[r2SCAN] Tutton salt Cs2Zn(SO4)2·6H2O: magnitude of the Zn quadrupole coupling constant = 8.39 MHz, highest Zn NQR frequency = 2.34 MHz, Vzz at the S nucleus = -0.64 ×10²¹ V/m², sulfur electric field gradient (EFG) asymmetry parameter = 0.88, magnitude of the S quadrupole coupling constant = 1.07 MHz, highest S NQR frequency = 0.599 MHz
[r2SCAN] La3Mg3Pd2Au [P-62m]: magnitude of the Mg quadrupole coupling constant = 2.92 MHz, highest Mg NQR frequency = 0.836 MHz, Vzz at the Pd nucleus = 11.1 ×10²¹ V/m², palladium electric field gradient (EFG) asymmetry parameter = 0.00, magnitude of the Pd quadrupole coupling constant = 178 MHz, highest Pd NQR frequency = 53.3 MHz